Relaxed structures from a DFT study of the W vacancy on Si-terminated C11b WSi2(101)

They can include metastable forms and reference structures, such as a clean host or a free molecule. Learned potentials proposed many of the starting structures, and made any amorphous part.

A slab (Si56W23), relaxed in r2SCAN with the first 32 atoms held:
79
Lattice="6.4228 -8.4386 0 6.4228 8.4386 0 0 0 24" pbc="T T F"
Si 3.211 -2.356 6.5
Si 6.423 -2.356 6.5
Si 9.634 -2.356 6.5
Si 1.606 1.864 6.5
Si 4.817 1.864 6.5
Si 8.028 1.864 6.5
Si 11.24 1.864 6.5
Si 6.423 6.083 6.5
Si 6.423 -8.411 7.481
Si 4.817 -4.191 7.481
Si 8.028 -4.191 7.481
Si 3.211 0.028 7.481
Si 6.423 0.028 7.481
Si 9.634 0.028 7.481
Si 4.817 4.247 7.481
Si 8.028 4.247 7.481
W 6.423 -5.994 8.475
W 1.606 -1.775 8.475
W 4.817 -1.775 8.475
W 8.028 -1.775 8.475
W 11.24 -1.775 8.475
W 3.211 2.444 8.475
W 6.423 2.444 8.475
W 9.634 2.444 8.475
Si 3.211 -3.578 9.47
Si 6.423 -3.578 9.47
Si 9.634 -3.578 9.47
Si 1.606 0.641 9.47
Si 4.817 0.641 9.47
Si 8.028 0.641 9.47
Si 11.24 0.641 9.47
Si 6.423 4.861 9.47
Si 4.817 -5.392 10.446
Si 8.034 -5.377 10.44
Si 3.214 -1.172 10.442
Si 6.417 -1.161 10.444
Si 9.639 -1.159 10.434
Si 8.024 3.045 10.435
Si 6.423 7.263 10.432
Si 4.807 3.049 10.461
W 6.441 -7.193 11.439
W 4.818 -2.981 11.424
W 8.03 -2.962 11.42
W 6.404 1.242 11.443
W 9.639 1.239 11.425
W 8.027 5.449 11.424
W 4.817 5.46 11.431
W 3.185 1.264 11.476
Si 6.452 -4.761 12.428
Si 1.609 -0.594 12.42
Si 11.251 -0.567 12.43
Si 8.026 -0.546 12.441
Si 6.414 3.639 12.443
Si 9.628 3.639 12.424
Si 4.83 -0.57 12.461
Si 3.218 3.696 12.467
Si 3.201 -2.368 13.442
Si 6.463 -2.389 13.431
Si 9.576 -2.349 13.41
Si 8.017 1.839 13.449
Si 1.589 1.789 13.467
Si 11.293 1.857 13.491
Si 6.418 6.058 13.452
Si 4.749 1.851 13.575
W 4.779 -4.129 14.294
W 0.028 -0.005 14.303
W 3.192 -0.032 14.31
W 9.668 0.097 14.325
W 8.018 4.275 14.339
W 6.449 0.023 14.375
W 4.812 4.342 14.362
Si 7.009 -5.001 14.9
Si 1.599 -1.758 15.33
Si 4.827 -1.775 15.286
Si 11.268 -1.683 15.254
Si 6.444 2.503 15.296
Si 9.612 2.519 15.267
Si 8.987 -3.762 15.43
Si 8.164 -1.495 15.48

A slab (Si56W23), relaxed in r2SCAN with the first 32 atoms held:
79
Lattice="6.4228 -8.4386 0 6.4228 8.4386 0 0 0 24" pbc="T T F"
Si 3.211 -2.356 6.5
Si 6.423 -2.356 6.5
Si 9.634 -2.356 6.5
Si 1.606 1.864 6.5
Si 4.817 1.864 6.5
Si 8.028 1.864 6.5
Si 11.24 1.864 6.5
Si 6.423 6.083 6.5
Si 6.423 -8.411 7.481
Si 4.817 -4.191 7.481
Si 8.028 -4.191 7.481
Si 3.211 0.028 7.481
Si 6.423 0.028 7.481
Si 9.634 0.028 7.481
Si 4.817 4.247 7.481
Si 8.028 4.247 7.481
W 6.423 -5.994 8.475
W 1.606 -1.775 8.475
W 4.817 -1.775 8.475
W 8.028 -1.775 8.475
W 11.24 -1.775 8.475
W 3.211 2.444 8.475
W 6.423 2.444 8.475
W 9.634 2.444 8.475
Si 3.211 -3.578 9.47
Si 6.423 -3.578 9.47
Si 9.634 -3.578 9.47
Si 1.606 0.641 9.47
Si 4.817 0.641 9.47
Si 8.028 0.641 9.47
Si 11.24 0.641 9.47
Si 6.423 4.861 9.47
Si 4.824 -5.389 10.425
Si 6.41 -1.163 10.437
Si 9.632 -1.157 10.414
Si 8.014 3.045 10.445
Si 6.437 7.277 10.436
Si 8.061 -5.387 10.479
Si 3.214 -1.163 10.46
Si 4.791 3.056 10.477
W 4.817 -2.991 11.43
W 8.015 -2.966 11.388
W 9.626 1.243 11.418
W 4.832 5.484 11.377
W 8.022 5.455 11.428
W 6.459 -7.198 11.456
W 6.387 1.247 11.456
W 3.216 1.29 11.562
Si 6.457 -4.775 12.403
Si 8.032 -0.574 12.418
Si 11.239 -0.58 12.421
Si 9.618 3.65 12.428
Si 6.393 3.665 12.423
Si 1.608 -0.598 12.487
Si 4.829 -0.597 12.477
Si 3.252 3.792 12.64
Si 9.636 -2.326 13.288
Si 11.243 1.869 13.274
Si 6.447 -2.4 13.394
Si 6.38 6.037 13.4
Si 3.223 -2.401 13.488
Si 7.936 1.838 13.494
Si 1.559 1.743 13.585
Si 4.9 1.747 13.61
W 4.86 -4.207 14.33
W 9.632 0.158 14.301
W 8.013 4.292 14.312
W 3.228 -0.077 14.366
W 6.513 -0.15 14.361
W 12.746 -0.077 14.393
Si 7.314 -4.518 14.805
Si 5.631 3.867 14.905
W 9.675 -3.862 15.184
Si 1.569 -1.808 15.323
Si 4.839 -1.831 15.331
Si 8.368 -1.677 15.442
Si 10.923 -1.69 15.433
Si 9.435 2.548 15.376
Si 5.321 -6.51 15.581

A slab (Si56W23), relaxed in r2SCAN with the first 32 atoms held:
79
Lattice="6.4228 -8.4386 0 6.4228 8.4386 0 0 0 24" pbc="T T F"
Si 3.211 -2.356 6.5
Si 6.423 -2.356 6.5
Si 9.634 -2.356 6.5
Si 1.606 1.864 6.5
Si 4.817 1.864 6.5
Si 8.028 1.864 6.5
Si 11.24 1.864 6.5
Si 6.423 6.083 6.5
Si 6.423 -8.411 7.481
Si 4.817 -4.191 7.481
Si 8.028 -4.191 7.481
Si 3.211 0.028 7.481
Si 6.423 0.028 7.481
Si 9.634 0.028 7.481
Si 4.817 4.247 7.481
Si 8.028 4.247 7.481
W 6.423 -5.994 8.475
W 1.606 -1.775 8.475
W 4.817 -1.775 8.475
W 8.028 -1.775 8.475
W 11.24 -1.775 8.475
W 3.211 2.444 8.475
W 6.423 2.444 8.475
W 9.634 2.444 8.475
Si 3.211 -3.578 9.47
Si 6.423 -3.578 9.47
Si 9.634 -3.578 9.47
Si 1.606 0.641 9.47
Si 4.817 0.641 9.47
Si 8.028 0.641 9.47
Si 11.24 0.641 9.47
Si 6.423 4.861 9.47
Si 4.817 -5.392 10.429
Si 8.02 -5.399 10.437
Si 3.214 -1.168 10.433
Si 6.42 -1.168 10.433
Si 9.639 -1.165 10.44
Si 8.037 3.039 10.437
Si 4.817 3.056 10.444
Si 6.418 7.274 10.44
W 6.429 -7.205 11.433
W 4.817 -2.989 11.421
W 8.038 -2.976 11.42
W 9.628 1.234 11.433
W 8.019 5.462 11.42
W 3.235 1.258 11.45
W 6.399 1.258 11.45
W 4.817 5.446 11.508
Si 6.432 -4.801 12.43
Si 4.817 -0.583 12.422
Si 1.628 -0.543 12.418
Si 8.006 -0.543 12.418
Si 3.124 3.643 12.417
Si 6.51 3.643 12.417
Si 9.625 3.637 12.43
Si 11.24 -0.553 12.482
Si 3.207 -2.367 13.441
Si 6.428 -2.367 13.441
Si 9.567 -2.319 13.42
Si 11.24 1.863 13.406
Si 6.49 6.119 13.42
Si 4.817 1.801 13.521
Si 1.677 1.849 13.604
Si 7.957 1.849 13.604
Si 4.817 4.319 14.155
W 4.817 -4.148 14.295
W 7.973 -4.115 14.311
W 3.212 -0.031 14.306
W 6.423 -0.031 14.306
W 8.084 4.323 14.311
W 6.416 -8.374 14.376
W 9.641 0.065 14.375
Si 6.397 -5.888 15.289
Si 1.614 -1.767 15.322
Si 4.817 -1.764 15.323
Si 8.02 -1.767 15.322
Si 9.66 2.551 15.289
Si 11.24 -1.375 15.795
Si 11.24 0.908 16.424

A slab (Si56W23), relaxed in r2SCAN with the first 32 atoms held:
79
Lattice="6.4228 -8.4386 0 6.4228 8.4386 0 0 0 24" pbc="T T F"
Si 3.211 -2.356 6.5
Si 6.423 -2.356 6.5
Si 9.634 -2.356 6.5
Si 1.606 1.864 6.5
Si 4.817 1.864 6.5
Si 8.028 1.864 6.5
Si 11.24 1.864 6.5
Si 6.423 6.083 6.5
Si 6.423 -8.411 7.481
Si 4.817 -4.191 7.481
Si 8.028 -4.191 7.481
Si 3.211 0.028 7.481
Si 6.423 0.028 7.481
Si 9.634 0.028 7.481
Si 4.817 4.247 7.481
Si 8.028 4.247 7.481
W 6.423 -5.994 8.475
W 1.606 -1.775 8.475
W 4.817 -1.775 8.475
W 8.028 -1.775 8.475
W 11.24 -1.775 8.475
W 3.211 2.444 8.475
W 6.423 2.444 8.475
W 9.634 2.444 8.475
Si 3.211 -3.578 9.47
Si 6.423 -3.578 9.47
Si 9.634 -3.578 9.47
Si 1.606 0.641 9.47
Si 4.817 0.641 9.47
Si 8.028 0.641 9.47
Si 11.24 0.641 9.47
Si 6.423 4.861 9.47
Si 4.822 -5.384 10.44
Si 8.024 -5.384 10.44
Si 3.22 -1.18 10.437
Si 6.423 -1.172 10.429
Si 9.626 -1.18 10.437
Si 4.82 3.051 10.433
Si 8.025 3.051 10.433
Si 6.423 7.275 10.444
W 4.811 -2.986 11.433
W 8.035 -2.986 11.433
W 3.202 1.243 11.42
W 6.423 1.231 11.421
W 9.643 1.243 11.42
W 6.423 -7.212 11.508
W 4.841 5.478 11.45
W 8.005 5.478 11.45
Si 1.693 -0.576 12.417
Si 4.808 -0.582 12.43
Si 8.038 -0.582 12.43
Si 11.152 -0.576 12.417
Si 6.423 3.636 12.422
Si 3.234 3.676 12.418
Si 9.612 3.676 12.418
Si 6.423 -4.772 12.482
Si 6.423 -2.356 13.406
Si 1.673 1.9 13.42
Si 4.812 1.852 13.442
Si 8.033 1.852 13.441
Si 11.172 1.9 13.42
Si 6.423 6.02 13.521
Si 3.14 -2.37 13.603
Si 9.706 -2.37 13.603
Si 6.423 -8.339 14.155
W 3.267 0.104 14.311
W 6.423 0.071 14.295
W 9.579 0.104 14.311
W 4.817 4.188 14.306
W 8.028 4.188 14.306
W 4.824 -4.155 14.375
W 8.022 -4.155 14.375
Si 4.844 -1.669 15.289
Si 8.002 -1.669 15.288
Si 3.22 2.452 15.322
Si 6.423 2.454 15.323
Si 9.626 2.452 15.322
Si 6.422 -5.594 15.796
Si 6.424 -3.311 16.424

A slab (Si84W36), relaxed in r2SCAN with the first 48 atoms held:
120
Lattice="9.6342 -8.4386 0 9.6342 8.4386 0 0 0 24" pbc="T T F"
Si 8.029 -6.575 6.5
Si 11.24 -6.575 6.5
Si 3.211 -2.356 6.5
Si 6.423 -2.356 6.5
Si 9.634 -2.356 6.5
Si 12.846 -2.356 6.5
Si 16.057 -2.356 6.5
Si 4.817 1.863 6.5
Si 8.029 1.863 6.5
Si 11.24 1.864 6.5
Si 14.451 1.864 6.5
Si 9.634 6.083 6.5
Si 9.634 -8.411 7.481
Si 4.817 -4.191 7.481
Si 8.029 -4.191 7.481
Si 11.24 -4.192 7.481
Si 14.451 -4.192 7.481
Si 3.211 0.028 7.481
Si 6.423 0.028 7.481
Si 9.634 0.028 7.481
Si 12.846 0.028 7.481
Si 16.057 0.028 7.481
Si 8.028 4.247 7.481
Si 11.24 4.247 7.481
W 9.634 -5.994 8.475
W 4.817 -1.775 8.475
W 8.028 -1.775 8.475
W 11.24 -1.775 8.475
W 14.451 -1.775 8.475
W 3.211 2.444 8.475
W 6.423 2.444 8.475
W 9.634 2.444 8.475
W 12.846 2.444 8.475
W 16.057 2.444 8.475
W 8.028 6.664 8.475
W 11.24 6.664 8.475
Si 6.423 -3.578 9.47
Si 9.634 -3.578 9.47
Si 12.846 -3.578 9.47
Si 1.606 0.641 9.47
Si 4.817 0.641 9.47
Si 8.028 0.641 9.47
Si 11.24 0.641 9.47
Si 14.451 0.641 9.47
Si 17.663 0.641 9.47
Si 6.423 4.861 9.47
Si 9.634 4.861 9.47
Si 12.846 4.861 9.47
Si 8.028 -5.388 10.442
Si 11.24 -5.388 10.442
Si 3.211 -1.169 10.442
Si 6.423 -1.169 10.442
Si 9.634 -1.169 10.442
Si 12.846 -1.169 10.442
Si 16.057 -1.169 10.442
Si 4.817 3.05 10.442
Si 8.028 3.05 10.442
Si 11.24 3.05 10.442
Si 14.451 3.05 10.442
Si 9.634 7.27 10.442
W 9.634 -7.2 11.434
W 4.817 -2.981 11.434
W 8.028 -2.981 11.434
W 11.24 -2.981 11.434
W 14.451 -2.981 11.434
W 3.211 1.239 11.434
W 6.423 1.239 11.434
W 9.634 1.239 11.434
W 12.846 1.239 11.434
W 16.057 1.239 11.434
W 8.028 5.458 11.434
W 11.24 5.458 11.434
Si 6.423 -4.785 12.448
Si 9.634 -4.785 12.448
Si 12.846 -4.785 12.448
Si 1.606 -0.565 12.448
Si 4.817 -0.565 12.448
Si 8.028 -0.565 12.448
Si 11.24 -0.565 12.448
Si 14.451 -0.565 12.448
Si 17.663 -0.565 12.448
Si 6.423 3.654 12.448
Si 9.634 3.654 12.448
Si 12.846 3.654 12.448
Si 8.028 -6.59 13.46
Si 11.24 -6.59 13.46
Si 3.211 -2.371 13.46
Si 6.423 -2.371 13.46
Si 9.634 -2.371 13.46
Si 12.846 -2.371 13.46
Si 16.057 -2.371 13.46
Si 4.817 1.848 13.46
Si 8.028 1.848 13.46
Si 11.24 1.848 13.46
Si 14.451 1.848 13.46
Si 9.634 6.067 13.46
W 9.634 -8.363 14.338
W 4.817 -4.144 14.338
W 8.028 -4.144 14.338
W 11.24 -4.144 14.338
W 14.451 -4.144 14.338
W 3.211 0.075 14.338
W 6.423 0.075 14.338
W 9.634 0.075 14.338
W 12.846 0.075 14.338
W 16.057 0.075 14.338
W 8.029 4.295 14.338
W 11.24 4.295 14.338
Si 9.634 -5.915 15.288
Si 4.817 -1.696 15.288
Si 8.029 -1.696 15.288
Si 11.24 -1.696 15.288
Si 14.451 -1.696 15.288
Si 3.211 2.523 15.288
Si 6.423 2.523 15.288
Si 9.634 2.523 15.288
Si 12.846 2.523 15.288
Si 16.057 2.523 15.288
Si 8.028 6.743 15.288
Si 11.24 6.743 15.288

A slab (Si84W35), relaxed in r2SCAN with the first 48 atoms held:
119
Lattice="9.6342 -8.4386 0 9.6342 8.4386 0 0 0 24" pbc="T T F"
Si 8.029 -6.575 6.5
Si 11.24 -6.575 6.5
Si 3.211 -2.356 6.5
Si 6.423 -2.356 6.5
Si 9.634 -2.356 6.5
Si 12.846 -2.356 6.5
Si 16.057 -2.356 6.5
Si 4.817 1.863 6.5
Si 8.029 1.863 6.5
Si 11.24 1.864 6.5
Si 14.451 1.864 6.5
Si 9.634 6.083 6.5
Si 9.634 -8.411 7.481
Si 4.817 -4.191 7.481
Si 8.029 -4.191 7.481
Si 11.24 -4.192 7.481
Si 14.451 -4.192 7.481
Si 3.211 0.028 7.481
Si 6.423 0.028 7.481
Si 9.634 0.028 7.481
Si 12.846 0.028 7.481
Si 16.057 0.028 7.481
Si 8.028 4.247 7.481
Si 11.24 4.247 7.481
W 9.634 -5.994 8.475
W 4.817 -1.775 8.475
W 8.028 -1.775 8.475
W 11.24 -1.775 8.475
W 14.451 -1.775 8.475
W 3.211 2.444 8.475
W 6.423 2.444 8.475
W 9.634 2.444 8.475
W 12.846 2.444 8.475
W 16.057 2.444 8.475
W 8.028 6.664 8.475
W 11.24 6.664 8.475
Si 6.423 -3.578 9.47
Si 9.634 -3.578 9.47
Si 12.846 -3.578 9.47
Si 1.606 0.641 9.47
Si 4.817 0.641 9.47
Si 8.028 0.641 9.47
Si 11.24 0.641 9.47
Si 14.451 0.641 9.47
Si 17.663 0.641 9.47
Si 6.423 4.861 9.47
Si 9.634 4.861 9.47
Si 12.846 4.861 9.47
Si 8.035 -5.383 10.445
Si 11.233 -5.383 10.445
Si 3.223 -1.168 10.418
Si 6.429 -1.172 10.446
Si 9.634 -1.168 10.442
Si 12.839 -1.172 10.446
Si 16.046 -1.168 10.418
Si 8.026 3.04 10.443
Si 11.242 3.04 10.443
Si 4.817 3.051 10.436
Si 14.451 3.051 10.436
Si 9.634 7.265 10.436
W 4.809 -2.977 11.44
W 8.034 -2.985 11.43
W 11.234 -2.985 11.43
W 14.459 -2.977 11.44
W 6.419 1.239 11.434
W 9.634 1.236 11.436
W 12.85 1.239 11.434
W 3.207 1.254 11.433
W 16.061 1.254 11.433
W 9.634 -7.225 11.497
W 8.048 5.466 11.457
W 11.22 5.466 11.457
Si 1.679 -0.558 12.378
Si 17.59 -0.558 12.378
Si 6.406 -4.763 12.456
Si 9.634 -4.798 12.523
Si 12.862 -4.763 12.456
Si 8.02 -0.566 12.451
Si 11.249 -0.566 12.451
Si 4.807 -0.546 12.451
Si 14.462 -0.546 12.451
Si 6.424 3.634 12.453
Si 9.634 3.633 12.452
Si 12.845 3.634 12.453
Si 3.202 -2.354 13.32
Si 16.067 -2.354 13.32
Si 7.986 -6.522 13.435
Si 11.282 -6.522 13.436
Si 9.634 -2.36 13.422
Si 6.423 -2.385 13.455
Si 12.845 -2.385 13.454
Si 4.783 1.842 13.483
Si 8.024 1.837 13.469
Si 11.244 1.837 13.469
Si 14.486 1.842 13.483
Si 9.634 6 13.51
Si 9.634 -8.421 14.135
W 8.008 -4.111 14.32
W 11.261 -4.112 14.32
W 6.401 0.059 14.343
W 12.868 0.059 14.343
W 4.778 -4.146 14.383
W 14.491 -4.146 14.383
W 3.169 0.061 14.351
W 9.634 0.066 14.352
W 16.099 0.061 14.351
W 7.993 4.237 14.358
W 11.276 4.237 14.358
Si 8.072 -1.719 15.294
Si 11.197 -1.719 15.294
Si 6.411 2.439 15.322
Si 12.858 2.439 15.322
Si 3.214 2.531 15.312
Si 9.634 2.505 15.308
Si 16.055 2.531 15.312
Si 4.988 -1.697 15.385
Si 14.28 -1.697 15.385
Si 2.656 -2.247 15.604
Si 16.611 -2.247 15.604

A slab (Si84W35), relaxed in r2SCAN with the first 48 atoms held:
119
Lattice="9.6342 -8.4386 0 9.6342 8.4386 0 0 0 24" pbc="T T F"
Si 8.029 -6.575 6.5
Si 11.24 -6.575 6.5
Si 3.211 -2.356 6.5
Si 6.423 -2.356 6.5
Si 9.634 -2.356 6.5
Si 12.846 -2.356 6.5
Si 16.057 -2.356 6.5
Si 4.817 1.863 6.5
Si 8.029 1.863 6.5
Si 11.24 1.864 6.5
Si 14.451 1.864 6.5
Si 9.634 6.083 6.5
Si 9.634 -8.411 7.481
Si 4.817 -4.191 7.481
Si 8.029 -4.191 7.481
Si 11.24 -4.192 7.481
Si 14.451 -4.192 7.481
Si 3.211 0.028 7.481
Si 6.423 0.028 7.481
Si 9.634 0.028 7.481
Si 12.846 0.028 7.481
Si 16.057 0.028 7.481
Si 8.028 4.247 7.481
Si 11.24 4.247 7.481
W 9.634 -5.994 8.475
W 4.817 -1.775 8.475
W 8.028 -1.775 8.475
W 11.24 -1.775 8.475
W 14.451 -1.775 8.475
W 3.211 2.444 8.475
W 6.423 2.444 8.475
W 9.634 2.444 8.475
W 12.846 2.444 8.475
W 16.057 2.444 8.475
W 8.028 6.664 8.475
W 11.24 6.664 8.475
Si 6.423 -3.578 9.47
Si 9.634 -3.578 9.47
Si 12.846 -3.578 9.47
Si 1.606 0.641 9.47
Si 4.817 0.641 9.47
Si 8.028 0.641 9.47
Si 11.24 0.641 9.47
Si 14.451 0.641 9.47
Si 17.663 0.641 9.47
Si 6.423 4.861 9.47
Si 9.634 4.861 9.47
Si 12.846 4.861 9.47
Si 8.027 -5.392 10.438
Si 11.232 -5.38 10.434
Si 3.209 -1.157 10.442
Si 6.42 -1.172 10.447
Si 9.633 -1.169 10.436
Si 12.85 -1.174 10.438
Si 16.059 -1.173 10.443
Si 14.456 3.046 10.435
Si 4.823 3.058 10.444
Si 8.025 3.053 10.447
Si 11.239 3.052 10.44
Si 9.642 7.268 10.466
W 9.63 -7.194 11.436
W 4.799 -2.97 11.445
W 8.018 -2.983 11.429
W 11.236 -2.978 11.417
W 14.456 -2.981 11.431
W 6.423 1.244 11.431
W 9.638 1.243 11.424
W 12.846 1.226 11.427
W 16.054 1.237 11.426
W 3.208 1.257 11.418
W 8.043 5.458 11.446
W 11.274 5.491 11.481
Si 6.415 -4.791 12.435
Si 9.614 -4.779 12.436
Si 12.846 -4.768 12.436
Si 8.022 -0.572 12.426
Si 11.237 -0.569 12.434
Si 14.46 -0.575 12.441
Si 4.789 -0.54 12.428
Si 12.851 3.623 12.424
Si 9.643 3.665 12.45
Si 17.669 -0.58 12.455
Si 1.6 -0.515 12.47
Si 6.415 3.651 12.468
Si 11.293 -6.557 13.406
Si 9.604 -2.359 13.436
Si 12.848 -2.375 13.448
Si 4.774 1.834 13.436
Si 8.039 1.869 13.446
Si 8.027 -6.595 13.455
Si 3.253 -2.436 13.481
Si 6.374 -2.37 13.503
Si 16.061 -2.39 13.47
Si 11.244 1.84 13.455
Si 14.45 1.831 13.452
Si 9.718 6.09 13.575
W 7.995 -4.135 14.341
W 11.208 -4.114 14.305
W 6.46 0.101 14.3
W 9.63 0.07 14.32
W 12.846 0.053 14.334
W 16.054 0.053 14.337
W 11.263 4.19 14.309
W 14.442 4.186 14.311
W 9.639 -8.296 14.367
W 14.419 -4.192 14.363
W 8.049 4.293 14.357
Si 4.22 -0.728 14.89
Si 9.603 -5.866 15.256
Si 8.053 -1.701 15.27
Si 11.217 -1.694 15.278
Si 14.445 -1.715 15.297
Si 6.428 2.483 15.284
Si 9.63 2.492 15.29
Si 12.856 2.451 15.328
Si 16.047 2.484 15.289
Si 8.018 6.737 15.281
Si 2.242 0.486 15.438
Si 12.704 -5.697 15.485

A slab (Si84W35), relaxed in r2SCAN with the first 48 atoms held:
119
Lattice="9.6342 -8.4386 0 9.6342 8.4386 0 0 0 24" pbc="T T F"
Si 8.029 -6.575 6.5
Si 11.24 -6.575 6.5
Si 3.211 -2.356 6.5
Si 6.423 -2.356 6.5
Si 9.634 -2.356 6.5
Si 12.846 -2.356 6.5
Si 16.057 -2.356 6.5
Si 4.817 1.863 6.5
Si 8.029 1.863 6.5
Si 11.24 1.864 6.5
Si 14.451 1.864 6.5
Si 9.634 6.083 6.5
Si 9.634 -8.411 7.481
Si 4.817 -4.191 7.481
Si 8.029 -4.191 7.481
Si 11.24 -4.192 7.481
Si 14.451 -4.192 7.481
Si 3.211 0.028 7.481
Si 6.423 0.028 7.481
Si 9.634 0.028 7.481
Si 12.846 0.028 7.481
Si 16.057 0.028 7.481
Si 8.028 4.247 7.481
Si 11.24 4.247 7.481
W 9.634 -5.994 8.475
W 4.817 -1.775 8.475
W 8.028 -1.775 8.475
W 11.24 -1.775 8.475
W 14.451 -1.775 8.475
W 3.211 2.444 8.475
W 6.423 2.444 8.475
W 9.634 2.444 8.475
W 12.846 2.444 8.475
W 16.057 2.444 8.475
W 8.028 6.664 8.475
W 11.24 6.664 8.475
Si 6.423 -3.578 9.47
Si 9.634 -3.578 9.47
Si 12.846 -3.578 9.47
Si 1.606 0.641 9.47
Si 4.817 0.641 9.47
Si 8.028 0.641 9.47
Si 11.24 0.641 9.47
Si 14.451 0.641 9.47
Si 17.663 0.641 9.47
Si 6.423 4.861 9.47
Si 9.634 4.861 9.47
Si 12.846 4.861 9.47
Si 8.027 -5.389 10.441
Si 11.239 -5.383 10.433
Si 3.223 -1.171 10.414
Si 6.428 -1.171 10.442
Si 9.634 -1.172 10.441
Si 12.843 -1.174 10.441
Si 16.055 -1.174 10.446
Si 8.025 3.047 10.444
Si 11.238 3.048 10.439
Si 14.447 3.05 10.435
Si 4.827 3.054 10.436
Si 9.622 7.272 10.446
W 4.81 -2.983 11.432
W 8.029 -2.988 11.428
W 11.238 -2.987 11.428
W 14.467 -2.98 11.443
W 3.212 1.248 11.419
W 6.42 1.238 11.43
W 9.643 1.233 11.437
W 12.84 1.24 11.435
W 16.051 1.249 11.426
W 9.637 -7.217 11.496
W 8.052 5.484 11.474
W 11.213 5.474 11.457
Si 6.409 -4.778 12.449
Si 12.875 -4.761 12.432
Si 1.677 -0.557 12.365
Si 4.819 -0.557 12.446
Si 8.024 -0.572 12.447
Si 11.241 -0.575 12.442
Si 14.452 -0.578 12.444
Si 17.584 -0.553 12.449
Si 9.618 3.638 12.445
Si 9.628 -4.778 12.458
Si 6.424 3.65 12.454
Si 12.827 3.642 12.455
Si 3.206 -2.364 13.317
Si 7.973 -6.569 13.439
Si 11.333 -6.511 13.38
Si 9.643 -2.384 13.445
Si 14.44 1.856 13.444
Si 6.415 -2.39 13.45
Si 12.868 -2.379 13.466
Si 4.81 1.829 13.464
Si 8.033 1.832 13.467
Si 11.238 1.831 13.47
Si 9.613 6.015 13.529
Si 16.112 -2.371 13.577
Si 9.794 -8.26 14.219
W 8.026 -4.167 14.344
W 11.255 -4.161 14.336
W 6.411 0.042 14.339
W 9.638 0.048 14.348
W 3.178 0.052 14.326
W 12.848 0.056 14.329
W 15.982 0.114 14.322
W 8.023 4.177 14.329
W 14.456 -4.173 14.377
W 4.78 -4.147 14.369
W 11.249 4.258 14.369
Si 8.055 -1.719 15.296
Si 11.254 -1.713 15.301
Si 14.438 -1.72 15.306
Si 3.232 2.471 15.316
Si 6.408 2.455 15.295
Si 9.657 2.464 15.328
Si 12.844 2.451 15.328
Si 16.004 2.501 15.319
Si 4.967 -1.706 15.373
Si 9.636 -5.679 15.456
Si 2.587 -2.181 15.573

A slab (Si84W35), relaxed in r2SCAN with the first 48 atoms held:
119
Lattice="9.6342 -8.4386 0 9.6342 8.4386 0 0 0 24" pbc="T T F"
Si 8.029 -6.575 6.5
Si 11.24 -6.575 6.5
Si 3.211 -2.356 6.5
Si 6.423 -2.356 6.5
Si 9.634 -2.356 6.5
Si 12.846 -2.356 6.5
Si 16.057 -2.356 6.5
Si 4.817 1.863 6.5
Si 8.029 1.863 6.5
Si 11.24 1.864 6.5
Si 14.451 1.864 6.5
Si 9.634 6.083 6.5
Si 9.634 -8.411 7.481
Si 4.817 -4.191 7.481
Si 8.029 -4.191 7.481
Si 11.24 -4.192 7.481
Si 14.451 -4.192 7.481
Si 3.211 0.028 7.481
Si 6.423 0.028 7.481
Si 9.634 0.028 7.481
Si 12.846 0.028 7.481
Si 16.057 0.028 7.481
Si 8.028 4.247 7.481
Si 11.24 4.247 7.481
W 9.634 -5.994 8.475
W 4.817 -1.775 8.475
W 8.028 -1.775 8.475
W 11.24 -1.775 8.475
W 14.451 -1.775 8.475
W 3.211 2.444 8.475
W 6.423 2.444 8.475
W 9.634 2.444 8.475
W 12.846 2.444 8.475
W 16.057 2.444 8.475
W 8.028 6.664 8.475
W 11.24 6.664 8.475
Si 6.423 -3.578 9.47
Si 9.634 -3.578 9.47
Si 12.846 -3.578 9.47
Si 1.606 0.641 9.47
Si 4.817 0.641 9.47
Si 8.028 0.641 9.47
Si 11.24 0.641 9.47
Si 14.451 0.641 9.47
Si 17.663 0.641 9.47
Si 6.423 4.861 9.47
Si 9.634 4.861 9.47
Si 12.846 4.861 9.47
Si 8.018 -5.373 10.44
Si 11.24 -5.373 10.44
Si 9.636 -1.181 10.444
Si 12.843 -1.181 10.444
Si 8.034 3.047 10.441
Si 11.24 3.043 10.441
Si 14.446 3.047 10.441
Si 4.827 3.065 10.44
Si 3.206 -1.161 10.454
Si 6.421 -1.179 10.457
Si 16.058 -1.179 10.457
Si 9.639 7.278 10.454
W 9.609 -7.17 11.396
W 8.007 -2.982 11.435
W 11.24 -2.989 11.43
W 14.472 -2.982 11.435
W 6.432 1.242 11.424
W 9.643 1.222 11.431
W 12.837 1.222 11.431
W 16.048 1.242 11.424
W 3.236 1.268 11.396
W 4.767 -2.951 11.478
W 8.079 5.488 11.478
W 11.24 5.46 11.452
Si 1.606 -0.504 12.346
Si 6.399 -4.782 12.433
Si 8.019 -0.587 12.446
Si 11.24 -0.586 12.443
Si 14.461 -0.587 12.446
Si 4.814 -0.527 12.431
Si 17.666 -0.527 12.431
Si 9.653 3.627 12.44
Si 12.826 3.627 12.44
Si 6.446 3.657 12.433
Si 9.63 -4.808 12.478
Si 12.85 -4.808 12.478
Si 11.24 -6.77 13.375
Si 8.02 -6.572 13.389
Si 9.619 -2.396 13.443
Si 12.861 -2.396 13.443
Si 4.825 1.866 13.389
Si 6.34 -2.38 13.535
Si 16.14 -2.38 13.535
Si 8.04 1.838 13.453
Si 11.24 1.816 13.47
Si 14.439 1.837 13.453
Si 3.186 -2.42 13.575
Si 9.66 6.019 13.575
W 11.239 -4.183 14.338
W 9.63 0.034 14.345
W 12.85 0.034 14.345
W 6.394 0.093 14.334
W 16.086 0.093 14.334
W 8.062 4.178 14.321
W 14.418 4.178 14.321
W 8 -4.158 14.371
W 14.479 -4.158 14.371
W 11.24 4.197 14.351
W 1.606 -0.625 14.773
Si 4.085 -0.43 14.996
Si 18.395 -0.43 14.995
Si 8.009 -1.687 15.268
Si 11.24 -1.728 15.265
Si 14.471 -1.687 15.268
Si 9.659 2.444 15.344
Si 12.822 2.444 15.343
Si 6.446 2.45 15.293
Si 16.035 2.451 15.293
Si 11.24 -6.749 15.834
Si 9.528 -5.151 15.943
Si 12.95 -5.15 15.944
